Simulation summary

According to HSE06 on r²SCAN geometries, P-doped CdTe (F-43m, 4.5×10²⁰ cm⁻³, 3.12% of Te sites substituted) (non-SOC calculation, ordered array of charge-neutral dopants, undoped r2SCAN+rVV10 cell parameters) (remark: not checked against measurements) has a no. of itinerant holes per dopant atom of 1 and a calculated band gap E_g of the undoped host of 1.543 eV.
According to TASK on r²SCAN+rVV10 geometries, γ-InSe (R3m) with Cd on 3.12% of the In sites (5.3×10²⁰ cm⁻³) (bulk layered crystal, periodic array of neutral dopants, site beside 3 Se and 1 In (in its layer's lower half, along z), at the undoped r2SCAN+rVV10 lattice, site symmetry 3m, no spin-orbit coupling) (remark: not checked against measurements; another form is close in energy, and other methods may prefer it) has a no. of itinerant holes per dopant atom of 1.
According to LAK on r²SCAN geometries, Si3Ge (P-4m2) with Be on 6.25% of the Ge sites (7.5×10²⁰ cm⁻³) (ordered alloy, periodic array of neutral dopants, at the undoped r2SCAN lattice, no spin-orbit coupling) (remark: not checked against measurements) has a no. of itinerant holes per dopant atom of 2.
At the r²SCAN on r²SCAN+rVV10 geometries level, 2H-phase MoTe2 (P63/mmc) with 1% Sb-for-Te substitution (dopant concentration 2.6×10²⁰ cm⁻³) (bulk layered structure, periodically repeated neutral impurities, r2SCAN+rVV10 lattice of the pure host, spin-orbit coupling not included) (remark: not checked against measurements) shows a no. of itinerant holes per dopant atom of 1.